Simulation summary

We ran r²SCAN+rVV10 on Hg2TeSe in I-42d, #122 and found that its electrons per atom (filled shells, Hg 5d) is 10, its band centre from the Fermi level (filled shells, Hg 5d) is -6.92 eV, its electrons per atom (filled shells, Te 5s) is 1.9, its band centre from the Fermi level (filled shells, Te 5s) is -11.28 eV, its electrons per atom (filled shells, Te 5p) is 4.8 and its band centre from the Fermi level (filled shells, Te 5p) is -2.38 eV.

We ran HSE06 on Tl3MnIn3Cl8 in R-3m, #166 and found that its theoretical band gap is 2.6 eV.

We ran HSE06 on CrW2O6 in P3, #143 and found that its theoretical least direct gap is 0.57 eV.

We ran r2SCAN on cupric oxide in P42/mmc, #131 and found that its electrons per atom (filled shells, Cu 3d) is 9.2, its band centre from the valence band top (filled shells, Cu 3d) is -3.06 eV, its electrons per atom (filled shells, O 2p) is 5.1 and its band centre from the valence band top (filled shells, O 2p) is -4.61 eV.